First-principles data

* orthorhombic KBa₂BiO₅ [Immm]: LAK (remark: doubtful) hole mass (harmonic mean over directions) 1.920 m_e
* monoclinic C₄H₃N₃ [Pc]: DFT-LDA (remark: doubtful: it includes the strain energy of another functional's geometry) formation energy -0.1 eV per atom
* trigonal KV₂Br₆ [P3̄1m], antiferromagnetic order between adjacent (112̄0) planes: r²SCAN net magnetic moment 0.0 μB per atom
* orthorhombic WCrNi₆ [Pmm2], +1% [010] uniaxial strain: r²SCAN density of states within about 0.4 eV of the Fermi level 0.847 states/eV per atom, largest spin moment on one atom 2.666 μB